{"compound": "RuPtZnAl", "space_group": "#216", "system": "(110) slab, 17.0 Å thick film", "method": "TM", "vacuum work function [eV]": 4.89}